Simulation summary

| Formula | Space group | Case | Functional | Remark | Result |
|---|---|---|---|---|---|
| Sc$_{4}$Pd$_{2}$AgIn | R$\bar{3}$m | - | GGA-PBEsol | - | electronic density of states near the Fermi level (within about 0.2 eV) 0.694 states/eV per atom; Voigt–Reuss–Hill shear modulus 33.73 GPa; E$_{Hill}$ 91.16 GPa; C$_{11}$ 151.6 GPa; C$_{12}$ 85.28 GPa; C$_{13}$ 71.68 GPa |
| Ti$_{3}$MnFe$_{2}$ | P4/mmm | neutral missing titanium atom (next to 8 Fe), 24-atom cell, from the pure elements | GGA-PBEsol | - | E$_{form}$ 4.77 eV |
| NbW$_{8}$ | I4/mmm | - | r²SCAN | - | atomic volume 16.2 Å³ per atom |
| LaIr$_{2}$B$_{2}$C | I4/mmm | (100) surface, 3.8 Å film | r²SCAN | - | surface energy γ 2.15 J/m^2 |
| MnRuNiAl | F$\bar{4}$3m | substitutional cobalt on the ruthenium site, 1 in 8 | rVV10 | - | electronic density of states near the Fermi level (within about 0.4 eV) 0.660 states/eV per atom; spin polarization near E$_{F}$ 48.53 %; total magnetic moment per cell 32.78 μ_B; highest spin moment of any atom 3.171 μ_B |
| SrMg$_{3}$Ag$_{2}$ | P6/mmm | neutral missing silver atom, 36-atom cell | r²SCAN | - | mean outward relaxation of the nearest neighbours around the defect -0.015 Å; max. displacement of host atoms 0.050 Å |
| Ti4Rh5Cu | P4/mmm | neutral Rh vacancy (site 1 of 3), 40-atom cell | GGA-PBEsol | - | electronic density of states near the Fermi level (within about 0.4 eV) 0.765 states/eV per atom |
| Na2InRhO4 | P2/m | Cd substituting for In, 1 in 4 | DD-r2SCANH | doubtful: the k-mesh, or the interpolation on it, may be too coarse | theoretical HOMO-LUMO gap 0.653 eV |
| MgSc6Sn | P-6m2 | - | r²SCAN | - | atomic volume 23.4 Å³ per atom |
| NbCuSe$_{2}$ | P6$_{3}$mc | (11$\bar{2}$0) surface, 5.3 Å film | r²SCAN | - | electronic density of states near the Fermi level (within about 0.2 eV) 0.430 states/eV per atom |
| tantalum disilicide (TaSi$_{2}$) | P3$_{2}$12 | substitutional gold on the silicon site, 1 in 18 | r²SCAN | - | electronic density of states near the Fermi level (within about 0.4 eV) 0.265 states/eV per atom |
| Ge3Sb2Se3Te3 | P1 | neutral O interstitial, 33-atom cell | r2SCAN+rVV10 | - | electronic density of states near the Fermi level (within about 0.4 eV) 0.253 states/eV per atom |
| Zr2NbPd | P4/mmm | neutral Nb-on-Pd antisite, 32-atom cell | HSE | - | electronic density of states near the Fermi level (within about 0.4 eV) 0.794 states/eV per atom |
| BaGeAs$_{2}$O$_{8}$ | C2/m | - | GGA-PBEsol | - | theoretical maximum gap around the Fermi energy 3.017 eV; theoretical HOMO-LUMO gap 3.017 eV |
| Ru5Ir | P-62m | (10-10) surface, 8.1 Å film | r2SCAN+SOC | - | workfunction 4.38 eV |
| Ba6PtAu2P | R3 | neutral Au vacancy (site 2 of 2), 40-atom cell, from the pure elements | MACE-MPA-0 (machine-learned potential) | - | E$_{form}$ 1.33 eV |